Simulation summary

When ruthenium replacing aluminum at an asymmetric Σ27 (1 -4 1)/(-11 -4 5) grain boundary with 35.4° misorientation in CsCl-structured RuAl (lowest arrangement found, 7.06 antisite atoms per nm²) is calculated with r²SCAN (remark: not checked against measurements), the mean E_seg per antisite atom (vs. substitutional site in bulk RuAl, negative = bound) is -0.47 eV.